Q: What does RPBE on rescaled r²SCAN geometries give for F trapped at a vacancy of C in Ta2AlC [P63/mmc] (F next to 3 Ta and 3 Al, including the vacancy's formation, F taken from F2 gas, removed C referred to the pure element) (remark: not checked against measurements; a site further from the vacancy may bind it more)?
A: The heat of solution without zero-point correction is 1.16 eV and the zero-point-corrected dissolution energy (zero-point term from r²SCAN) is 1.20 eV.

Task: estimate the optB86b-vdW on r²SCAN geometries result for niobium-site bismuth (Bi_Nb) in NbB2 [No. 191] (remark: not checked against measurements).
Answer: solution energy of Bi relative to bulk Bi and bulk Nb 8.30 eV

Q: What does DFT-r2SCAN give for hafnium-site manganese (Mn_Hf) in HfC [No. 225] (remark: not checked against measurements)?
A: The solution energy of Mn relative to bulk Mn and bulk Hf is 3.65 eV.

Task: estimate the r²SCAN+rVV10 on r²SCAN geometries result for Sn interstitial in a-Zr2Al2O7 (q = +3, E_F = E_g/2 above the VBM, average of the lowest-energy sites of all cells) (remark: not checked against measurements; a learned potential made the glass).
Answer: dissolution energy relative to bulk Sn 1.72 eV and solution energy relative to a free tin atom -1.67 eV

Q: What does r²SCAN+rVV10 on rescaled r²SCAN geometries give for He bound to the N vacancy in TaN [No. 189] (He neighbors: 3 Ta + 1 N, incl. vacancy formation energy, μ(He) from He(g), μ(N) from elemental N) (remark: not checked against measurements)?
A: The heat of solution without zero-point correction is 7.72 eV and the zero-point-corrected dissolution energy (zero-point term from r²SCAN) is 7.84 eV.

Q: What does PBEsol on r²SCAN geometries give for vanadium-site platinum (Pt_V) in V2N [No. 162] (chemical-potential range limited by precipitation of the pure elements or by vacancies forming spontaneously, without other compounds as competing phases) (remark: not checked against measurements)?
A: The dissolution energy of Pt from bulk Pt (V-rich) is 3.20 eV and the dissolution energy of Pt from bulk Pt (N-rich) is 1.52 eV.

Task: estimate the HSE06 on r²SCAN geometries result for Mo interstitial in a-ZrO2 (q = +4, E_F = E_g/2 above the VBM, average of the lowest-energy sites of all cells) (remark: not checked against measurements; a learned potential made the glass).
Answer: solution energy relative to a free molybdenum atom -6.57 eV

Q: What does PBE0-D3(BJ) on r²SCAN+rVV10 geometries give for one HF molecule in a-GeS2 (site of lowest insertion energy in one supercell, nearest atom of the unperturbed glass 3.19 Å from its center, tightest contact H–S 2.21 Å) (remark: not checked against measurements; a learned potential made the glass)?
A: The solution energy (relative to the free gas, negative if bound) is -0.42 eV.

Task: estimate the DFT-r2SCAN result for an extra P atom in amorphous TiB2 (relaxed from the largest voids, mean over sites) (remark: not checked against measurements; a learned potential made the glass; the glass settled further at some sites; an estimate, as the glass settled further at some sites).
Answer: dissolution energy relative to bulk P -0.13 eV

Q: What does DFT-r2SCAN give for nitrogen-site bismuth (Bi_N) in TiAlN2 [No. 141] (alloy with ordered site occupancies) (remark: not checked against measurements)?
A: The dissolution energy of Bi with bulk Bi and N2 as reference states is 14.96 eV.

Q: What does RPBE on r²SCAN geometries give for silicon-site titanium (Ti_Si) in RuSi [No. 221] (remark: not checked against measurements)?
A: The solution energy of Ti relative to bulk Ti and bulk Si is -0.74 eV.

Task: estimate the HSE06 on r²SCAN geometries result for Ti interstitial in a-Al3O3N (q = +2, E_F = E_g/2 above the VBM, average of the lowest-energy sites of all cells) (remark: not checked against measurements; a learned potential made the glass).
Answer: solution energy relative to a free titanium atom -4.91 eV

Task: estimate the RPBE on r²SCAN geometries result for Ta on Zr's site in ZrB2 [P6/mmm] (remark: not checked against measurements; may not be converged with the cell's size).
Answer: solution energy of Ta relative to bulk Ta and bulk Zr 0.90 eV

Task: estimate the r²SCAN+rVV10 on rescaled r²SCAN geometries result for P trapped at a vacancy of Si in MoSi2 [I4/mmm] (P next to 5 Mo and 9 Si, including the vacancy's formation, P taken from P2 gas, removed Si referred to the pure element) (remark: not checked against measurements; vacancy energies converge slowly with the cell's size in this crystal).
Answer: heat of solution without zero-point correction -0.84 eV and zero-point-corrected dissolution energy (zero-point term from r²SCAN) -0.81 eV

Q: What does RPBE on r²SCAN geometries give for interstitial molybdenum (Mo_i) in V2AlC [No. 194] (remark: not checked against measurements; it pushes an atom of Al off its site)?
A: The dissolution energy of Mo, referenced to bulk Mo is 4.25 eV.

Task: estimate the DFT-r2SCAN result for silicon-site tantalum (Ta_Si) in IrSi [No. 62] (chemical-potential range limited by precipitation of the pure elements or by vacancies forming spontaneously, without other compounds as competing phases) (remark: not checked against measurements).
Answer: dissolution energy of Ta from bulk Ta (Ir-rich) -0.27 eV and dissolution energy of Ta from bulk Ta (Si-rich) 1.19 eV

Task: estimate the RPBE on rescaled r²SCAN geometries result for O bound to the B vacancy in TaB2 [No. 191] (O coordinated by 1 B, vacancy formation energy included, O from H2O releasing H2, removed B referenced to elemental B) (remark: not checked against measurements; the real crystal is probably full of vacancies, unlike this ideal one).
Answer: heat of solution without zero-point correction 3.15 eV and zero-point-corrected dissolution energy (zero-point term from r²SCAN) 2.96 eV

Q: What does DFT-r2SCAN give for zirconium-site indium (In_Zr) in ZrN [No. 225] (chemical-potential range limited by precipitation of the pure elements or by vacancies forming spontaneously, without other compounds as competing phases) (remark: not checked against measurements)?
A: The dissolution energy of In from bulk In (Zr-rich) is 4.68 eV and the dissolution energy of In from bulk In (N-rich) is 2.46 eV.

Task: estimate the DFT-r2SCAN result for He bound to the Si vacancy in VSi2 [No. 180] (He in a Si vacancy surrounded by 7 Si and 5 V, vacancy creation included, He supplied as gas, removed Si to pure Si) (remark: not checked against measurements).
Answer: heat of solution without zero-point correction 4.23 eV and solution energy E_sol including zero-point energy 4.31 eV

Task: estimate the PBE0-D3(BJ) on r²SCAN+rVV10 geometries result for one H2 molecule in a-As2Se3 (site of lowest insertion energy in one supercell, nearest atom of the unperturbed glass 3.15 Å from its center, tightest contact H–As 3.14 Å) (remark: not checked against measurements; a learned potential made the glass).
Answer: solution energy (relative to the free gas, negative if bound) -0.16 eV

Task: estimate the PBE0-D3(BJ) on r²SCAN+rVV10 geometries result for one H2O molecule in BSG dielectric containing four boron atoms per 15 silicon atoms (represented by Si30B8O72) (site of lowest insertion energy in one supercell, nearest atom of the unperturbed glass 2.14 Å from its center, tightest contact O–B 1.79 Å) (remark: not checked against measurements; the glass is a bond-switching model).
Answer: solution energy (relative to the free gas, negative if bound) -0.46 eV

Task: estimate the PBEsol on r²SCAN geometries result for molybdenum-site iron (Fe_Mo) in MoN [No. 62] (remark: not checked against measurements; the perfect host can distort, which makes this less sure).
Answer: solution energy of Fe relative to bulk Fe and bulk Mo 1.21 eV

Task: estimate the RPBE on rescaled r²SCAN geometries result for the Cl–vacancy complex in Au [No. 225] (Cl coordination: 12 Au, incl. E_f(vacancy), Cl source: HCl, H2 released) (remark: not checked against measurements).
Answer: heat of solution without zero-point correction 2.22 eV and zero-point-corrected dissolution energy (zero-point term from r²SCAN) 2.20 eV

Q: What does optB86b-vdW on r²SCAN geometries give for tungsten-site calcium (Ca_W) in WC [No. 187] (remark: not checked against measurements; may not be converged with the cell's size)?
A: The solution energy of Ca relative to bulk Ca and bulk W is 5.48 eV.